Computed values

Calculations on MeCpH adsorbed on Rh(211) (MeCpH: 1-methylcyclopentadiene) with rev-vdW-DF2 (remark: this method missed its lab check on binding energies) yield a harmonic ΔG_ads at 200 °C, 10 Pa of -1.48 eV, a harmonic ΔG_ads at 300 °C, 10 Pa of -1.19 eV and a harmonic ΔG_ads at 400 °C, 10 Pa of -0.90 eV. Calculations on CH4 adsorbed on C49 TiSi2(021) with Si termination (a < c < b setting) with optB88-vdW//rev-vdW-DF2 (remark: the same calculation in rev-vdW-DF2 missed its lab check on binding energies) yield a harmonic ΔG_ads at 200 °C, 10 Pa of 0.64 eV, a harmonic ΔG_ads at 300 °C, 10 Pa of 0.80 eV and a harmonic ΔG_ads at 400 °C, 10 Pa of 0.94 eV. With optB88-vdW//rev-vdW-DF2, we obtain for SiFI3 adsorbed on Si-terminated MnP-type RhSi(011) (axes b < a < c) (remark: the same calculation in rev-vdW-DF2 missed its lab check on binding energies; some starts fell apart, so it may be short-lived) a harmonic ΔG_ads at 200 °C, 10 Pa of 0.36 eV, a harmonic ΔG_ads at 300 °C, 10 Pa of 0.62 eV and a harmonic ΔG_ads at 400 °C, 10 Pa of 0.88 eV. Calculations on SiI3OH on Si-terminated Mo3Si(110) with optB88-vdW//rev-vdW-DF2 (remark: the same calculation in rev-vdW-DF2 missed its lab check on binding energies) yield a harmonic ΔG_ads at 200 °C, 10 Pa of -0.91 eV, a harmonic ΔG_ads at 300 °C, 10 Pa of -0.62 eV and a harmonic ΔG_ads at 400 °C, 10 Pa of -0.34 eV. Calculations on SiHCl3 on Si-terminated NiSi2(111) with optB88-vdW//rev-vdW-DF2 (remark: the same calculation in rev-vdW-DF2 missed its lab check on binding energies) yield a harmonic ΔG_ads at 200 °C, 10 Pa of 0.69 eV, a harmonic ΔG_ads at 300 °C, 10 Pa of 0.92 eV and a harmonic ΔG_ads at 400 °C, 10 Pa of 1.15 eV. With RPBE//rev-vdW-DF2, we obtain for AlBr on Mo(111) (remark: the same calculation in rev-vdW-DF2 missed its lab check on binding energies; some starts fell apart, so it may be short-lived) a harmonic ΔG_ads at 200 °C, 10 Pa of -1.92 eV, a harmonic ΔG_ads at 300 °C, 10 Pa of -1.68 eV and a harmonic ΔG_ads at 400 °C, 10 Pa of -1.44 eV. Calculations on NH3 on Al-terminated RuAl(100) with rev-vdW-DF2 (remark: this method missed its lab check on binding energies) yield a harmonic ΔG_ads at 200 °C, 10 Pa of 0.21 eV, a harmonic ΔG_ads at 300 °C, 10 Pa of 0.42 eV and a harmonic ΔG_ads at 400 °C, 10 Pa of 0.63 eV. With rev-vdW-DF2, we obtain for adsorbed SiCl2I2 on Si-terminated tetragonal WSi2(112) (remark: this method missed its lab check on binding energies; an adsorbate has partly split) a harmonic ΔG_ads at 200 °C, 10 Pa of -0.45 eV, a harmonic ΔG_ads at 300 °C, 10 Pa of -0.21 eV and a harmonic ΔG_ads at 400 °C, 10 Pa of 0.03 eV. With RPBE//rev-vdW-DF2, we obtain for C2H2 on Cu(111) (remark: the same calculation in rev-vdW-DF2 missed its lab check on binding energies) a harmonic ΔG_ads at 200 °C, 10 Pa of 0.47 eV, a harmonic ΔG_ads at 300 °C, 10 Pa of 0.72 eV and a harmonic ΔG_ads at 400 °C, 10 Pa of 0.97 eV. Calculations on PF3 on Co(0001) with RPBE//rev-vdW-DF2 (remark: the same calculation in rev-vdW-DF2 missed its lab check on binding energies) yield a harmonic ΔG_ads at 200 °C, 10 Pa of 0.41 eV, a harmonic ΔG_ads at 300 °C, 10 Pa of 0.66 eV and a harmonic ΔG_ads at 400 °C, 10 Pa of 0.90 eV. Calculations on Al/Ir-terminated IrAl(110) with adsorbed CO with rev-vdW-DF2 (remark: this method missed its lab check on binding energies) yield a harmonic ΔG_ads at 200 °C, 10 Pa of -1.02 eV, a harmonic ΔG_ads at 300 °C, 10 Pa of -0.79 eV and a harmonic ΔG_ads at 400 °C, 10 Pa of -0.56 eV. Calculations on Si/Ti-terminated Ti5Si3(0001) with adsorbed C2H2 with rev-vdW-DF2 (remark: this method missed its lab check on binding energies; the program warned about an electronic state) yield a harmonic ΔG_ads at 200 °C, 10 Pa of -3.11 eV, a harmonic ΔG_ads at 300 °C, 10 Pa of -2.85 eV and a harmonic ΔG_ads at 400 °C, 10 Pa of -2.59 eV. Calculations on MoOCl2 bound to the (001) face of β-Mo2N terminated by both molybdenum and nitrogen with rev-vdW-DF2 (remark: this method missed its lab check on binding energies; some starts fell apart, so it may be short-lived) yield a harmonic ΔG_ads at 200 °C, 10 Pa of -3.49 eV, a harmonic ΔG_ads at 300 °C, 10 Pa of -3.19 eV and a harmonic ΔG_ads at 400 °C, 10 Pa of -2.88 eV. With r2SCAN+rVV10//rev-vdW-DF2, we obtain for CO adsorbed on Si-terminated PtSi(011) (axes b < a < c) (remark: the same calculation in rev-vdW-DF2 missed its lab check on binding energies) a harmonic ΔG_ads at 200 °C, 10 Pa of 0.33 eV, a harmonic ΔG_ads at 300 °C, 10 Pa of 0.55 eV and a harmonic ΔG_ads at 400 °C, 10 Pa of 0.77 eV. Calculations on CH3CH2NHCH3 on Ru(10-15) with rev-vdW-DF2 (remark: this method missed its lab check on binding energies) yield a harmonic ΔG_ads at 200 °C, 10 Pa of -0.46 eV, a harmonic ΔG_ads at 300 °C, 10 Pa of -0.20 eV and a harmonic ΔG_ads at 400 °C, 10 Pa of 0.07 eV. Calculations on the CH4–MoSi2(110) adsorption system (tetragonal substrate, molybdenum/silicon surface termination) with optB88-vdW//rev-vdW-DF2 (remark: the same calculation in rev-vdW-DF2 missed its lab check on binding energies) yield a harmonic ΔG_ads at 200 °C, 10 Pa of 0.65 eV, a harmonic ΔG_ads at 300 °C, 10 Pa of 0.83 eV and a harmonic ΔG_ads at 400 °C, 10 Pa of 1.01 eV.